Calculated properties

[DFT-r2SCAN] B31 NiSi, dilute Bi solute: enthalpy of dissolution per Bi atom = 2.61 eV, enthalpy of solution of Bi at saturation = 2.61 eV, lattice volume change per dissolved bismuth atom = 14.0 Å3
[DFT-r2SCAN] ScTiN2 in R-3m, dilute Bi solute: enthalpy of dissolution per Bi atom = 5.58 eV, enthalpy of solution of Bi at saturation = 5.58 eV, lattice volume change per dissolved bismuth atom = 10.8 Å3
[DFT-r2SCAN] hexagonal TaB2, dilute Bi solute: enthalpy of dissolution per Bi atom = 7.43 eV, enthalpy of solution of Bi at saturation = 7.43 eV, lattice volume change per dissolved bismuth atom = 11.6 Å3
[DFT-r2SCAN] Zr3Si2 in P4/mbm, dilute Bi solute: enthalpy of dissolution per Bi atom = 0.11 eV, enthalpy of solution of Bi at saturation = 0.95 eV, lattice volume change per dissolved bismuth atom = 13.6 Å3
[DFT-r2SCAN] Zr3GaC2 in P63/mmc, dilute Bi solute: enthalpy of dissolution per Bi atom = -1.29 eV, enthalpy of solution of Bi at saturation = -0.81 eV, lattice volume change per dissolved bismuth atom = 5.4 Å3
[DFT-r2SCAN] Ti2Ge3Si in Pmma, dilute Bi solute: enthalpy of dissolution per Bi atom = 2.14 eV, enthalpy of solution of Bi at saturation = 2.14 eV, lattice volume change per dissolved bismuth atom = 13.5 Å3
[DFT-r2SCAN] Fe2CoSn in F-43m, dilute Bi solute: enthalpy of dissolution per Bi atom = 1.44 eV, enthalpy of solution of Bi at saturation = 1.44 eV, lattice volume change per dissolved bismuth atom = 4.0 Å3
[DFT-r2SCAN] Co3Ir7 in C2/m, dilute Bi solute: enthalpy of dissolution per Bi atom = 2.08 eV, enthalpy of solution of Bi at saturation = 2.16 eV, lattice volume change per dissolved bismuth atom = 8.9 Å3